Relaxed structures from a DFT study of these cases, among others:
- the reaction HF(g) → HF(surface, split or whole) on fluorinated rutile GeO2(110), with 5.6 terminal F and 5.6 bridging F per nm², after adsorbing 0.9 HF per nm²
- the removal of one surface atom as GeF4(g) on fluorinated rutile GeO2(110), with 5.6 terminal F and 5.6 bridging F per nm², after adsorbing 0.9 HF per nm²
- the reaction HF(g) → HF(surface, split or whole) on fluorinated rutile GeO2(110), with 5.6 terminal F and 5.6 bridging F per nm², after adsorbing 1.9 HF per nm²
- the removal of one surface atom as GeF4(g) on fluorinated rutile GeO2(110), with 5.6 terminal F and 5.6 bridging F per nm², after adsorbing 1.9 HF per nm²
- the removal of one surface atom as H2O(g) on fluorinated rutile GeO2(110), with 5.6 terminal F and 5.6 bridging F per nm², after adsorbing 1.9 HF per nm²
- the reaction HF(g) → HF(surface, split or whole) on fluorinated rutile GeO2(110), with 5.6 terminal F and 5.6 bridging F per nm², after adsorbing 3.7 HF per nm²
- the removal of one surface atom as GeF4(g) on fluorinated rutile GeO2(110), with 5.6 terminal F and 5.6 bridging F per nm², after adsorbing 3.7 HF per nm²
- the removal of one surface atom as H2O(g) on fluorinated rutile GeO2(110), with 5.6 terminal F and 5.6 bridging F per nm², after adsorbing 3.7 HF per nm²

They can include metastable forms and reference structures, such as a clean host or a free molecule. Learned potentials proposed many of the starting structures, and made any amorphous part.

The starting surface (F24Ge48O84), relaxed in r2SCAN+rVV10 with the first 78 atoms held:
156
Lattice="10.6193 0 0 3.3333 10.0826 0 0 0 32" pbc="T T F"
F 0 0 2
F 2.326 1.68 2
F 4.652 3.361 2
F 6.977 5.041 2
F 9.302 6.722 2
F 11.627 8.402 2
F 6.473 0.841 2.663
F 8.798 2.521 2.663
F 11.123 4.201 2.662
F 2.83 5.882 2.662
F 5.155 7.562 2.662
F 7.481 9.243 2.663
Ge 0 0.001 3.717
Ge 2.326 1.681 3.717
Ge 4.651 3.361 3.717
Ge 6.977 5.042 3.717
Ge 9.302 6.722 3.717
Ge 11.627 8.403 3.717
O 8.725 0.173 3.83
O 4.22 1.508 3.831
O 11.05 1.853 3.83
O 6.546 3.189 3.831
O 2.756 3.534 3.83
O 8.871 4.869 3.831
O 5.082 5.214 3.83
O 11.196 6.55 3.831
O 7.407 6.895 3.83
O 2.903 8.23 3.83
O 9.733 8.575 3.83
O 5.228 9.91 3.83
Ge 5.31 0.001 3.934
Ge 7.635 1.681 3.934
Ge 9.961 3.361 3.934
Ge 1.667 5.042 3.933
Ge 3.992 6.722 3.933
Ge 6.318 8.403 3.934
O 6.473 0.841 5.081
O 8.798 2.521 5.082
O 11.123 4.201 5.081
O 2.829 5.882 5.081
O 5.155 7.562 5.081
O 7.48 9.243 5.081
O 0.001 0 5.687
O 2.326 1.681 5.687
O 4.651 3.361 5.687
O 6.977 5.041 5.687
O 9.302 6.722 5.687
O 11.628 8.402 5.687
Ge 1.163 0.84 6.883
Ge 3.489 2.521 6.883
Ge 5.814 4.201 6.883
Ge 8.139 5.882 6.883
Ge 10.465 7.562 6.883
Ge 12.79 9.243 6.883
O 8.341 0.704 6.957
Ge 6.473 0.84 7.008
O 4.604 0.977 6.957
O 10.666 2.385 6.957
Ge 8.798 2.521 7.009
O 6.93 2.657 6.957
O 2.373 4.065 6.957
Ge 11.123 4.201 7.009
O 9.255 4.338 6.958
O 4.698 5.745 6.957
Ge 2.83 5.882 7.008
O 11.58 6.018 6.957
O 7.023 7.426 6.957
Ge 5.155 7.562 7.008
O 3.287 7.699 6.958
O 9.349 9.106 6.957
Ge 7.481 9.243 7.008
O 5.612 9.379 6.957
O 0 0.001 8.112
O 2.326 1.681 8.112
O 4.651 3.361 8.112
O 6.976 5.042 8.112
O 9.302 6.722 8.112
O 11.627 8.403 8.112
O 6.473 0.84 8.885
O 8.798 2.521 8.886
O 11.123 4.201 8.886
O 2.83 5.882 8.885
O 5.155 7.562 8.885
O 7.481 9.243 8.885
Ge 0 0.001 9.989
O 8.751 0.137 10.04
O 4.194 1.544 10.04
Ge 2.326 1.681 9.989
O 11.077 1.817 10.04
O 6.519 3.225 10.04
Ge 4.651 3.361 9.989
O 2.783 3.497 10.04
O 8.845 4.905 10.04
Ge 6.977 5.042 9.989
O 5.108 5.178 10.04
O 11.17 6.586 10.04
Ge 9.302 6.722 9.989
O 7.434 6.858 10.04
O 2.876 8.266 10.041
Ge 11.627 8.403 9.989
O 9.759 8.539 10.04
O 5.202 9.947 10.04
Ge 5.31 0 10.114
Ge 7.635 1.681 10.114
Ge 9.961 3.361 10.114
Ge 1.667 5.042 10.114
Ge 3.992 6.722 10.114
Ge 6.318 8.402 10.114
O 6.473 0.841 11.309
O 8.798 2.521 11.309
O 11.123 4.201 11.309
O 2.83 5.882 11.309
O 5.155 7.562 11.309
O 7.48 9.243 11.309
O 0 0 11.916
O 2.325 1.681 11.916
O 4.651 3.361 11.915
O 6.976 5.042 11.915
O 9.302 6.722 11.915
O 11.627 8.402 11.916
Ge 1.163 0.84 13.063
Ge 3.488 2.521 13.062
Ge 5.814 4.201 13.063
Ge 8.139 5.881 13.062
Ge 10.464 7.562 13.063
Ge 12.79 9.242 13.063
O 8.367 0.668 13.166
O 4.578 1.014 13.166
O 10.692 2.349 13.166
O 6.904 2.693 13.165
O 2.399 4.029 13.166
O 9.229 4.374 13.166
O 4.724 5.709 13.166
O 11.555 6.054 13.166
O 7.05 7.39 13.166
O 3.261 7.735 13.166
O 9.375 9.071 13.166
O 5.586 9.415 13.166
Ge 6.472 0.841 13.279
Ge 8.798 2.521 13.279
Ge 11.123 4.202 13.279
Ge 2.83 5.882 13.279
Ge 5.155 7.562 13.279
Ge 7.481 9.243 13.279
F 0.001 0.001 14.333
F 2.325 1.68 14.333
F 4.651 3.361 14.333
F 6.976 5.041 14.333
F 9.303 6.723 14.333
F 11.628 8.403 14.333
F 6.472 0.841 14.996
F 8.798 2.522 14.996
F 11.123 4.201 14.996
F 2.83 5.882 14.996
F 5.155 7.562 14.996
F 7.481 9.243 14.996

The surface at one coverage (F25Ge48HO84), relaxed in r2SCAN+rVV10 with the first 78 atoms held:
158
Lattice="10.6193 0 0 3.3333 10.0826 0 0 0 32" pbc="T T F"
F 0 0 2
F 2.326 1.68 2
F 4.652 3.361 2
F 6.977 5.041 2
F 9.302 6.722 2
F 11.627 8.402 2
F 6.473 0.841 2.663
F 8.798 2.521 2.663
F 11.123 4.201 2.662
F 2.83 5.882 2.662
F 5.155 7.562 2.662
F 7.481 9.243 2.663
Ge 0 0.001 3.717
Ge 2.326 1.681 3.717
Ge 4.651 3.361 3.717
Ge 6.977 5.042 3.717
Ge 9.302 6.722 3.717
Ge 11.627 8.403 3.717
O 8.725 0.173 3.83
O 4.22 1.508 3.831
O 11.05 1.853 3.83
O 6.546 3.189 3.831
O 2.756 3.534 3.83
O 8.871 4.869 3.831
O 5.082 5.214 3.83
O 11.196 6.55 3.831
O 7.407 6.895 3.83
O 2.903 8.23 3.83
O 9.733 8.575 3.83
O 5.228 9.91 3.83
Ge 5.31 0.001 3.934
Ge 7.635 1.681 3.934
Ge 9.961 3.361 3.934
Ge 1.667 5.042 3.933
Ge 3.992 6.722 3.933
Ge 6.318 8.403 3.934
O 6.473 0.841 5.081
O 8.798 2.521 5.082
O 11.123 4.201 5.081
O 2.829 5.882 5.081
O 5.155 7.562 5.081
O 7.48 9.243 5.081
O 0.001 0 5.687
O 2.326 1.681 5.687
O 4.651 3.361 5.687
O 6.977 5.041 5.687
O 9.302 6.722 5.687
O 11.628 8.402 5.687
Ge 1.163 0.84 6.883
Ge 3.489 2.521 6.883
Ge 5.814 4.201 6.883
Ge 8.139 5.882 6.883
Ge 10.465 7.562 6.883
Ge 12.79 9.243 6.883
O 8.341 0.704 6.957
Ge 6.473 0.84 7.008
O 4.604 0.977 6.957
O 10.666 2.385 6.957
Ge 8.798 2.521 7.009
O 6.93 2.657 6.957
O 2.373 4.065 6.957
Ge 11.123 4.201 7.009
O 9.255 4.338 6.958
O 4.698 5.745 6.957
Ge 2.83 5.882 7.008
O 11.58 6.018 6.957
O 7.023 7.426 6.957
Ge 5.155 7.562 7.008
O 3.287 7.699 6.958
O 9.349 9.106 6.957
Ge 7.481 9.243 7.008
O 5.612 9.379 6.957
O 0 0.001 8.112
O 2.326 1.681 8.112
O 4.651 3.361 8.112
O 6.976 5.042 8.112
O 9.302 6.722 8.112
O 11.627 8.403 8.112
O 6.473 0.84 8.886
O 8.798 2.521 8.886
O 11.123 4.2 8.886
O 2.83 5.88 8.885
O 5.157 7.561 8.885
O 7.482 9.242 8.885
Ge 0 -0.001 9.991
O 8.752 0.136 10.04
O 4.194 1.544 10.039
Ge 2.326 1.68 9.989
O 11.077 1.816 10.042
O 6.519 3.225 10.039
Ge 4.651 3.36 9.988
O 2.783 3.497 10.041
O 8.845 4.905 10.039
Ge 6.977 5.041 9.989
O 5.108 5.178 10.041
O 11.171 6.585 10.037
Ge 9.303 6.721 9.988
O 7.434 6.858 10.041
O 2.878 8.264 10.036
Ge 11.629 8.402 9.991
O 9.76 8.538 10.042
O 5.202 9.946 10.039
Ge 5.311 0 10.114
Ge 7.636 1.68 10.113
Ge 9.961 3.36 10.115
Ge 1.666 5.04 10.11
Ge 3.993 6.722 10.109
Ge 6.319 8.403 10.113
O 6.473 0.841 11.309
O 8.798 2.521 11.31
O 11.124 4.203 11.31
O 2.829 5.883 11.306
O 5.153 7.563 11.309
O 7.478 9.244 11.308
O 2.326 1.679 11.917
O 4.652 3.358 11.915
O 6.978 5.039 11.915
O 9.308 6.716 11.914
O 11.636 8.399 11.915
O 3.334 10.075 11.917
Ge 1.162 0.838 13.064
Ge 3.49 2.517 13.064
Ge 5.817 4.197 13.061
Ge 8.142 5.88 13.063
Ge 10.466 7.564 13.059
Ge 12.791 9.241 13.081
O 8.368 0.666 13.166
O 4.578 1.012 13.167
O 10.694 2.351 13.162
O 6.905 2.691 13.166
O 2.403 4.03 13.17
O 9.23 4.373 13.168
O 4.722 5.705 13.159
O 11.562 6.052 13.174
O 7.053 7.387 13.158
O 3.261 7.729 13.182
O 9.372 9.07 13.155
O 5.587 9.41 13.172
Ge 6.474 0.837 13.28
Ge 8.8 2.518 13.282
Ge 11.123 4.2 13.281
Ge 2.832 5.877 13.262
Ge 5.161 7.559 13.274
Ge 7.482 9.241 13.279
F 0.007 0.013 14.329
F 2.327 1.681 14.332
F 4.653 3.361 14.334
F 6.974 5.041 14.331
F 9.303 6.722 14.329
F 11.603 8.401 14.324
F 6.472 0.836 14.995
F 8.8 2.521 14.997
F 11.131 4.202 14.998
F 2.853 5.869 15.002
F 5.173 7.523 14.993
F 7.485 9.233 14.995
H 3.01 7.382 16.072
F 2.758 8.244 16.315

The surface at one coverage (F26Ge48H2O84), relaxed in r2SCAN+rVV10 with the first 78 atoms held:
160
Lattice="10.6193 0 0 3.3333 10.0826 0 0 0 32" pbc="T T F"
F 0 0 2
F 2.326 1.68 2
F 4.652 3.361 2
F 6.977 5.041 2
F 9.302 6.722 2
F 11.627 8.402 2
F 6.473 0.841 2.663
F 8.798 2.521 2.663
F 11.123 4.201 2.662
F 2.83 5.882 2.662
F 5.155 7.562 2.662
F 7.481 9.243 2.663
Ge 0 0.001 3.717
Ge 2.326 1.681 3.717
Ge 4.651 3.361 3.717
Ge 6.977 5.042 3.717
Ge 9.302 6.722 3.717
Ge 11.627 8.403 3.717
O 8.725 0.173 3.83
O 4.22 1.508 3.831
O 11.05 1.853 3.83
O 6.546 3.189 3.831
O 2.756 3.534 3.83
O 8.871 4.869 3.831
O 5.082 5.214 3.83
O 11.196 6.55 3.831
O 7.407 6.895 3.83
O 2.903 8.23 3.83
O 9.733 8.575 3.83
O 5.228 9.91 3.83
Ge 5.31 0.001 3.934
Ge 7.635 1.681 3.934
Ge 9.961 3.361 3.934
Ge 1.667 5.042 3.933
Ge 3.992 6.722 3.933
Ge 6.318 8.403 3.934
O 6.473 0.841 5.081
O 8.798 2.521 5.082
O 11.123 4.201 5.081
O 2.829 5.882 5.081
O 5.155 7.562 5.081
O 7.48 9.243 5.081
O 0.001 0 5.687
O 2.326 1.681 5.687
O 4.651 3.361 5.687
O 6.977 5.041 5.687
O 9.302 6.722 5.687
O 11.628 8.402 5.687
Ge 1.163 0.84 6.883
Ge 3.489 2.521 6.883
Ge 5.814 4.201 6.883
Ge 8.139 5.882 6.883
Ge 10.465 7.562 6.883
Ge 12.79 9.243 6.883
O 8.341 0.704 6.957
Ge 6.473 0.84 7.008
O 4.604 0.977 6.957
O 10.666 2.385 6.957
Ge 8.798 2.521 7.009
O 6.93 2.657 6.957
O 2.373 4.065 6.957
Ge 11.123 4.201 7.009
O 9.255 4.338 6.958
O 4.698 5.745 6.957
Ge 2.83 5.882 7.008
O 11.58 6.018 6.957
O 7.023 7.426 6.957
Ge 5.155 7.562 7.008
O 3.287 7.699 6.958
O 9.349 9.106 6.957
Ge 7.481 9.243 7.008
O 5.612 9.379 6.957
O 0 0.001 8.112
O 2.326 1.681 8.112
O 4.651 3.361 8.112
O 6.976 5.042 8.112
O 9.302 6.722 8.112
O 11.627 8.403 8.112
O 6.475 0.84 8.885
O 8.8 2.52 8.885
O 11.124 4.2 8.886
O 2.83 5.881 8.886
O 5.154 7.561 8.886
O 7.481 9.241 8.884
Ge 0.001 0 9.989
O 8.752 0.136 10.041
O 4.196 1.543 10.038
Ge 2.327 1.681 9.987
O 11.077 1.816 10.041
O 6.521 3.224 10.038
Ge 4.653 3.361 9.992
O 2.784 3.497 10.042
O 8.844 4.905 10.039
Ge 6.976 5.041 9.993
O 5.109 5.178 10.04
O 11.17 6.586 10.039
Ge 9.302 6.721 9.989
O 7.433 6.858 10.041
O 2.877 8.266 10.039
Ge 11.628 8.402 9.988
O 9.758 8.539 10.041
O 5.203 9.946 10.037
Ge 5.311 0.001 10.106
Ge 7.638 1.682 10.113
Ge 9.961 3.361 10.115
Ge 1.667 5.041 10.113
Ge 3.992 6.721 10.115
Ge 6.316 8.401 10.11
O 6.471 0.841 11.307
O 8.796 2.522 11.31
O 11.122 4.203 11.307
O 2.831 5.882 11.309
O 5.157 7.563 11.312
O 7.479 9.244 11.304
O 2.332 1.675 11.913
O 4.659 3.359 11.916
O 6.973 5.039 11.921
O 9.3 6.718 11.915
O 11.628 8.401 11.914
O 3.34 10.077 11.915
Ge 1.164 0.843 13.063
Ge 3.486 2.525 13.059
Ge 5.816 4.198 13.086
Ge 8.139 5.877 13.067
Ge 10.467 7.556 13.059
Ge 12.793 9.24 13.062
O 8.37 0.664 13.154
O 4.582 1.008 13.177
O 10.695 2.348 13.156
O 6.903 2.686 13.182
O 2.394 4.03 13.158
O 9.229 4.369 13.167
O 4.726 5.71 13.172
O 11.554 6.053 13.161
O 7.054 7.399 13.178
O 3.262 7.734 13.166
O 9.37 9.063 13.157
O 5.595 9.416 13.174
Ge 6.48 0.835 13.264
Ge 8.801 2.519 13.288
Ge 11.123 4.2 13.278
Ge 2.83 5.879 13.281
Ge 5.155 7.561 13.283
Ge 7.482 9.242 13.256
F 0.004 -0.001 14.331
F 2.32 1.68 14.328
F 4.621 3.363 14.319
F 6.986 5.053 14.333
F 9.306 6.722 14.333
F 11.626 8.401 14.329
F 6.492 0.776 14.986
F 8.821 2.491 14.999
F 11.12 4.204 14.993
F 2.823 5.886 14.995
F 5.158 7.576 14.999
F 7.5 9.263 15.005
H 4.417 0.588 16.038
F 4.286 1.425 16.44
F 6.213 3.307 16.384
H 5.641 2.575 16.488

The surface at one coverage (F28Ge48H4O84), relaxed in r2SCAN+rVV10 with the first 78 atoms held:
164
Lattice="10.6193 0 0 3.3333 10.0826 0 0 0 32" pbc="T T F"
F 0 0 2
F 2.326 1.68 2
F 4.652 3.361 2
F 6.977 5.041 2
F 9.302 6.722 2
F 11.627 8.402 2
F 6.473 0.841 2.663
F 8.798 2.521 2.663
F 11.123 4.201 2.662
F 2.83 5.882 2.662
F 5.155 7.562 2.662
F 7.481 9.243 2.663
Ge 0 0.001 3.717
Ge 2.326 1.681 3.717
Ge 4.651 3.361 3.717
Ge 6.977 5.042 3.717
Ge 9.302 6.722 3.717
Ge 11.627 8.403 3.717
O 8.725 0.173 3.83
O 4.22 1.508 3.831
O 11.05 1.853 3.83
O 6.546 3.189 3.831
O 2.756 3.534 3.83
O 8.871 4.869 3.831
O 5.082 5.214 3.83
O 11.196 6.55 3.831
O 7.407 6.895 3.83
O 2.903 8.23 3.83
O 9.733 8.575 3.83
O 5.228 9.91 3.83
Ge 5.31 0.001 3.934
Ge 7.635 1.681 3.934
Ge 9.961 3.361 3.934
Ge 1.667 5.042 3.933
Ge 3.992 6.722 3.933
Ge 6.318 8.403 3.934
O 6.473 0.841 5.081
O 8.798 2.521 5.082
O 11.123 4.201 5.081
O 2.829 5.882 5.081
O 5.155 7.562 5.081
O 7.48 9.243 5.081
O 0.001 0 5.687
O 2.326 1.681 5.687
O 4.651 3.361 5.687
O 6.977 5.041 5.687
O 9.302 6.722 5.687
O 11.628 8.402 5.687
Ge 1.163 0.84 6.883
Ge 3.489 2.521 6.883
Ge 5.814 4.201 6.883
Ge 8.139 5.882 6.883
Ge 10.465 7.562 6.883
Ge 12.79 9.243 6.883
O 8.341 0.704 6.957
Ge 6.473 0.84 7.008
O 4.604 0.977 6.957
O 10.666 2.385 6.957
Ge 8.798 2.521 7.009
O 6.93 2.657 6.957
O 2.373 4.065 6.957
Ge 11.123 4.201 7.009
O 9.255 4.338 6.958
O 4.698 5.745 6.957
Ge 2.83 5.882 7.008
O 11.58 6.018 6.957
O 7.023 7.426 6.957
Ge 5.155 7.562 7.008
O 3.287 7.699 6.958
O 9.349 9.106 6.957
Ge 7.481 9.243 7.008
O 5.612 9.379 6.957
O 0 0.001 8.112
O 2.326 1.681 8.112
O 4.651 3.361 8.112
O 6.976 5.042 8.112
O 9.302 6.722 8.112
O 11.627 8.403 8.112
O 5.154 7.565 8.842
O 6.464 0.844 8.889
O 8.794 2.525 8.889
O 11.127 4.209 8.889
O 2.832 5.887 8.898
O 7.463 9.241 8.9
Ge 10.618 0.007 9.982
O 8.747 0.15 10.041
Ge 2.322 1.686 9.986
O 11.075 1.828 10.043
Ge 4.654 3.361 9.992
O 2.787 3.5 10.046
Ge 6.973 5.047 10.001
O 5.112 5.165 10.024
Ge 9.3 6.722 9.993
O 7.431 6.854 10.04
O 2.861 8.279 10.044
Ge 11.622 8.412 9.982
O 9.751 8.54 10.03
O 5.195 9.961 10.045
O 4.19 1.545 10.06
Ge 7.629 1.68 10.118
O 6.52 3.22 10.062
Ge 9.96 3.37 10.11
O 8.844 4.904 10.051
Ge 1.677 5.048 10.121
O 11.182 6.591 10.052
Ge 4.021 6.734 10.091
Ge 6.277 8.377 10.132
Ge 8.629 10.075 10.108
O 6.459 0.824 11.316
O 8.799 2.525 11.314
O 11.137 4.203 11.31
O 2.896 5.865 11.329
O 5.109 7.566 11.265
O 7.452 9.22 11.322
O 10.625 0.037 11.923
O 2.329 1.693 11.935
O 4.645 3.38 11.945
O 6.944 5.073 11.938
O 9.312 6.737 11.906
O 11.599 8.448 11.907
H 4.058 7.886 12.477
Ge 12.761 9.298 13.044
Ge 1.133 0.924 13.07
Ge 3.496 2.517 13.1
Ge 5.854 4.16 13.083
O 9.226 4.407 13.145
Ge 8.124 5.938 13.086
O 11.593 6.078 13.096
Ge 10.478 7.559 13.057
O 3.275 7.793 13.11
O 8.353 0.696 13.178
O 4.552 0.945 13.186
O 10.68 2.397 13.181
O 6.901 2.67 13.155
O 2.41 4.056 13.208
Ge 2.847 5.917 13.25
Ge 7.475 9.131 13.22
O 9.375 9.062 13.23
Ge 6.445 0.824 13.287
Ge 8.787 2.56 13.272
Ge 11.126 4.251 13.273
O 5.578 9.51 13.306
O 7.147 7.386 13.374
O 4.729 5.588 13.508
H 5.28 8.969 14.083
F 10.604 0.043 14.339
F 9.475 6.702 14.349
F 11.688 8.416 14.319
F 2.296 1.756 14.371
F 4.666 3.212 14.374
F 7.033 4.965 14.35
H 4.83 5.748 14.488
F 6.459 0.852 15.009
F 8.786 2.555 14.99
F 11.111 4.276 14.991
F 2.758 6.098 14.968
F 7.408 9.309 15.099
F 5.204 8.181 15.453
F 5.103 5.326 16.124
F 7.866 7.177 16.363
Ge 6.559 8.235 16.558
H 5.191 5.953 16.832
F 6.688 9.634 17.487
F 5.687 7.218 17.688

The surface at one coverage (F28Ge48H4O84), relaxed in r2SCAN+rVV10 with the first 78 atoms held:
164
Lattice="10.6193 0 0 3.3333 10.0826 0 0 0 32" pbc="T T F"
F 0 0 2
F 2.326 1.68 2
F 4.652 3.361 2
F 6.977 5.041 2
F 9.302 6.722 2
F 11.627 8.402 2
F 6.473 0.841 2.663
F 8.798 2.521 2.663
F 11.123 4.201 2.662
F 2.83 5.882 2.662
F 5.155 7.562 2.662
F 7.481 9.243 2.663
Ge 0 0.001 3.717
Ge 2.326 1.681 3.717
Ge 4.651 3.361 3.717
Ge 6.977 5.042 3.717
Ge 9.302 6.722 3.717
Ge 11.627 8.403 3.717
O 8.725 0.173 3.83
O 4.22 1.508 3.831
O 11.05 1.853 3.83
O 6.546 3.189 3.831
O 2.756 3.534 3.83
O 8.871 4.869 3.831
O 5.082 5.214 3.83
O 11.196 6.55 3.831
O 7.407 6.895 3.83
O 2.903 8.23 3.83
O 9.733 8.575 3.83
O 5.228 9.91 3.83
Ge 5.31 0.001 3.934
Ge 7.635 1.681 3.934
Ge 9.961 3.361 3.934
Ge 1.667 5.042 3.933
Ge 3.992 6.722 3.933
Ge 6.318 8.403 3.934
O 6.473 0.841 5.081
O 8.798 2.521 5.082
O 11.123 4.201 5.081
O 2.829 5.882 5.081
O 5.155 7.562 5.081
O 7.48 9.243 5.081
O 0.001 0 5.687
O 2.326 1.681 5.687
O 4.651 3.361 5.687
O 6.977 5.041 5.687
O 9.302 6.722 5.687
O 11.628 8.402 5.687
Ge 1.163 0.84 6.883
Ge 3.489 2.521 6.883
Ge 5.814 4.201 6.883
Ge 8.139 5.882 6.883
Ge 10.465 7.562 6.883
Ge 12.79 9.243 6.883
O 8.341 0.704 6.957
Ge 6.473 0.84 7.008
O 4.604 0.977 6.957
O 10.666 2.385 6.957
Ge 8.798 2.521 7.009
O 6.93 2.657 6.957
O 2.373 4.065 6.957
Ge 11.123 4.201 7.009
O 9.255 4.338 6.958
O 4.698 5.745 6.957
Ge 2.83 5.882 7.008
O 11.58 6.018 6.957
O 7.023 7.426 6.957
Ge 5.155 7.562 7.008
O 3.287 7.699 6.958
O 9.349 9.106 6.957
Ge 7.481 9.243 7.008
O 5.612 9.379 6.957
O 0 0.001 8.112
O 2.326 1.681 8.112
O 4.651 3.361 8.112
O 6.976 5.042 8.112
O 9.302 6.722 8.112
O 11.627 8.403 8.112
O 6.479 0.83 8.887
O 8.809 2.502 8.887
O 11.119 4.194 8.871
O 2.83 5.883 8.871
O 5.167 7.569 8.88
O 7.485 9.237 8.887
Ge 2.326 1.681 9.936
O 4.173 1.525 10.046
O 6.549 3.228 10.009
O 2.766 3.482 10.042
O 8.858 4.913 10.038
Ge 6.985 5.041 10.03
O 5.12 5.193 10.04
Ge 9.297 6.721 9.952
O 2.886 8.26 10.025
Ge 11.63 8.397 10.011
Ge 3.333 10.076 10.047
Ge 5.319 0.001 10.108
O 8.751 0.129 10.076
Ge 7.63 1.682 10.127
O 11.083 1.816 10.065
Ge 4.661 3.357 10.069
Ge 9.952 3.353 10.094
Ge 1.673 5.029 10.065
O 11.156 6.574 10.061
Ge 4.01 6.724 10.087
O 7.443 6.865 10.055
Ge 6.321 8.406 10.112
O 9.753 8.52 10.066
O 5.205 9.953 10.053
O 6.47 0.835 11.311
O 8.799 2.547 11.312
O 11.126 4.213 11.267
O 2.826 5.873 11.26
O 5.139 7.581 11.3
O 7.485 9.252 11.306
F 2.286 1.63 11.904
O 4.686 3.286 11.882
F 9.239 6.665 11.929
O 11.661 8.358 11.927
O 7.009 5.049 11.971
O 13.946 10.074 11.997
H 11.391 7.482 12.322
H 4.377 1.75 12.532
Ge 5.73 4.145 13.008
O 8.36 0.706 13.137
O 10.728 2.404 13.13
Ge 11.124 4.282 13.142
O 4.684 5.707 13.13
O 7.009 7.437 13.13
Ge 1.162 0.882 13.185
O 4.632 1.022 13.161
O 6.908 2.697 13.223
O 2.411 3.976 13.166
O 9.276 4.385 13.225
Ge 2.815 5.878 13.15
Ge 8.116 5.91 13.238
O 11.634 6.016 13.227
O 3.259 7.687 13.232
O 9.332 9.099 13.219
Ge 12.733 9.224 13.171
Ge 7.449 9.271 13.228
O 5.574 9.454 13.16
Ge 6.5 0.863 13.324
Ge 8.811 2.534 13.274
Ge 5.139 7.562 13.263
H 9.67 8.546 13.953
F 0.023 0.053 14.402
F 6.864 5.006 14.355
O 2.254 1.687 14.534
F 4.613 3.456 14.479
O 9.061 6.668 14.533
F 11.823 8.61 14.509
Ge 2.726 3.531 14.898
F 6.48 0.821 15.044
H 2.773 1.037 15.049
F 8.887 2.518 14.996
F 5.163 7.553 14.987
F 7.387 9.385 14.975
F 11.502 3.948 15.058
F 2.977 5.412 15.053
Ge 8.894 6.692 16.262
F 3.04 3.197 16.521
F 7.29 6.629 16.783
F 9.632 8.128 16.757
F 9.726 5.385 16.941
